SiO2 on the polar faces of GaN, N vacancy (charge -1; 3.9 Å into the GaN from the interface at the Ga face (0001) of GaN; nearest its centre are Ga at 1.8 Å, Ga at 1.8 Å and Ga at 1.9 Å) in a stack by PBEsol on HSE06 geometries (remark: atoms' shifts narrowly missed their lab check; one small model of the interface) => initial-state N 1s core-level shift (CLS) in binding energy due to the defect for a single atom at 3.1 Å from its centre (lower in value of 2 inequivalent sites there) -0.24 eV, defect-induced initial-state N 1s binding-energy shift for one atom 3.1 Å from the defect center (higher-valued of 2 site types at that distance) -0.14 eV, defect-induced initial-state N 1s binding-energy shift averaged over 3 atoms 3.2 Å from the defect center (lower-valued of 2 site types at that distance) -0.39 eV, defect-induced initial-state N 1s binding-energy shift averaged over 2 atoms 3.2 Å from the defect center (higher-valued of 2 site types at that distance) -0.31 eV, defect-induced initial-state Ga 2p CLS of a single atom at 3.2 Å from the centre of the defect -0.40 eV, defect-induced initial-state N 1s CLS of a single atom at 3.3 Å from the centre of the defect -0.30 eV
Al2SiO5 on (0001)-oriented GaN, Ga dangling bond (backed by three N) with Ge in place of the Ga (charge +2; 1.3 Å into the GaN from the interface at the Ga face (0001) of GaN; nearest its centre are Ge at 0.0 Å, N at 1.8 Å and N at 1.8 Å) in a stack by PBEsol on HSE06 geometries (remark: atoms' shifts narrowly missed their lab check; one small model of the interface) => defect-induced N 1s core-level binding energy shift (initial-state approximation, single atom at 1.8 Å from the defect centre, 3rd highest in value of 3 groups there) 1.73 eV, defect-induced chemical shift of the nitrogen 1s binding energy (initial state, one atom, 2nd highest value among 3 environments at 1.8 Å from the defect centre) 1.90 eV, defect-induced initial-state N 1s binding-energy shift for one atom 1.8 Å from the defect center (highest value among 3 site types at that distance) 2.04 eV, defect-induced initial-state N 1s CLS of a single atom at 2.8 Å from the centre of the defect 1.13 eV, defect-induced Ga 2p core-level binding energy shift (initial-state approximation, single atom at 3.0 Å from the defect centre, 3rd highest in value of 3 groups there) 1.10 eV, defect-induced chemical shift of the gallium 2p binding energy (initial state, one atom, 2nd highest value among 3 environments at 3.0 Å from the defect centre) 1.17 eV
Si3N4/Al0.25Ga0.75N (polar faces), N dangling bond (backed by two Si and one Ga) (charge 0; spin moment 1 μB; 1.3 Å into the amorphous Si3N4 from the interface at the metal face (0001) of Al0.25Ga0.75N; nearest its centre are N at 0.0 Å, Si at 1.7 Å and Si at 1.8 Å) in a stack by PBEsol on HSE06 geometries (remark: atoms' shifts narrowly missed their lab check; one small model of the interface; the carrier is trapped on other atoms nearby) => defect-induced initial-state N 1s CLS of a single atom at 2.9 Å from the centre of the defect -0.26 eV, initial-state N 1s core-level shift (CLS) in binding energy due to the defect for a single atom at 3.0 Å from its centre (lower in value of 2 inequivalent sites there) -0.22 eV, defect-induced initial-state N 1s binding-energy shift for one atom 3.0 Å from the defect center (higher-valued of 2 site types at that distance) -0.13 eV, defect-induced N 1s core-level binding energy shift (initial-state approximation, single atom at 3.1 Å from the defect centre, 3rd highest in value of 3 groups there) -0.40 eV, defect-induced chemical shift of the nitrogen 1s binding energy (initial state, one atom, 2nd highest value among 3 environments at 3.1 Å from the defect centre) -0.23 eV, defect-induced initial-state N 1s binding-energy shift for one atom 3.1 Å from the defect center (highest value among 3 site types at that distance) -0.05 eV
monoclinic ZrO2(010) between TiN(001) electrodes with 5.5 more O per nm², F on N's site (in the electrode's outer plane; nearest its centre are F at 0.0 Å, Ti at 2.2 Å and Ti at 2.3 Å) in a stack by PBEsol on r2SCAN geometries (remark: atoms' shifts narrowly missed their lab check; one small model of the interface) => initial-state N 1s CLS due to the defect, average of 2 atoms at r = 2.9 Å from the defect center, the 3rd highest of 3 sets at that distance -0.11 eV, defect-induced initial-state N 1s core-level shift averaged over 3 atoms at 2.9 Å from the defect centre, 2nd highest of the 3 groups at that distance 0.05 eV, defect-induced initial-state N 1s binding-energy shift for one atom 2.9 Å from the defect center (highest value among 3 site types at that distance) 0.12 eV, defect-induced initial-state O 1s CLS of a single atom at 3.0 Å from the centre of the defect -0.06 eV, initial-state N 1s core-level shift (CLS) in binding energy due to the defect for a single atom at 3.1 Å from its centre (lower in value of 2 inequivalent sites there) -0.06 eV, defect-induced initial-state N 1s binding-energy shift for one atom 3.1 Å from the defect center (higher-valued of 2 site types at that distance) 0.09 eV
amorphous HfO2 film with TiN(001) top and bottom electrodes, interstitial O (1.9 Å into the amorphous HfO2 from the electrode's outer plane; nearest its centre are O at 0.0 Å, Hf at 2.0 Å and Ti at 2.0 Å) in a stack by PBEsol on r2SCAN geometries (remark: atoms' shifts narrowly missed their lab check; one small model of the interface; the stack has a lower, rebuilt form; includes a wider rearrangement of the stack; atoms move off their sites) => defect-induced initial-state N 1s binding-energy shift for one atom 2.8 Å from the defect center (higher-valued of 2 site types at that distance) -0.09 eV, initial-state O 1s core-level shift (CLS) in binding energy due to the defect for a single atom at 3.0 Å from its centre (lower in value of 2 inequivalent sites there) -0.28 eV, defect-induced initial-state O 1s binding-energy shift for one atom 3.0 Å from the defect center (higher-valued of 2 site types at that distance) -0.08 eV, defect-induced initial-state N 1s CLS of a single atom at 3.0 Å from the centre of the defect 0.03 eV, defect-induced initial-state O 1s CLS of a single atom at 3.1 Å from the centre of the defect -0.20 eV, defect-induced initial-state O 1s CLS of a single atom at 3.3 Å from the centre of the defect -0.23 eV
Al2O3 on (0001)-oriented GaN, O vacancy with added 2 H (charge +2; 0.9 Å into the amorphous Al2O3 from the interface at the Ga face (0001) of GaN; nearest its centre are H at 1.0 Å, H at 1.8 Å and Al at 1.8 Å) in a stack by PBEsol on HSE06 geometries (remark: atoms' shifts narrowly missed their lab check; one small model of the interface; the glass has partly ordered) => defect-induced initial-state N 1s CLS of a single atom at 3.4 Å from the centre of the defect 0.59 eV, defect-induced initial-state Al 2p CLS of a single atom at 3.7 Å from the centre of the defect 1.03 eV, defect-induced initial-state Al 2p CLS of a single atom at 3.8 Å from the centre of the defect 1.07 eV, defect-induced initial-state N 1s CLS of a single atom at 3.8 Å from the centre of the defect 0.50 eV, defect-induced initial-state Al 2p CLS of a single atom at 4.0 Å from the centre of the defect 0.84 eV, defect-induced initial-state O 1s CLS of a single atom at 4.1 Å from the centre of the defect 0.77 eV
Si3N4/GaN (polar faces), N dangling bond (backed by three Ga) (charge -1; 0.8 Å into the GaN from the interface at the N face (000-1) of GaN; nearest its centre are N at 0.0 Å, Ga at 1.8 Å and Ga at 1.9 Å) in a stack by PBEsol on HSE06 geometries (remark: atoms' shifts narrowly missed their lab check; one small model of the interface) => defect-induced initial-state N 1s CLS of a single atom at 0.0 Å from the centre of the defect -1.97 eV, defect-induced initial-state Ga 2p CLS of a single atom at 1.8 Å from the centre of the defect -0.90 eV, defect-induced Ga 2p BE shift without final-state effects (mean of 2 atoms 1.9 Å from the defect center) -0.88 eV, defect-induced initial-state Ga 2p CLS of a single atom at 3.1 Å from the centre of the defect -0.49 eV, defect-induced initial-state N 1s binding-energy shift averaged over 2 atoms 3.1 Å from the defect center (lower-valued of 2 site types at that distance) -0.56 eV, defect-induced initial-state N 1s binding-energy shift for one atom 3.1 Å from the defect center (higher-valued of 2 site types at that distance) -0.47 eV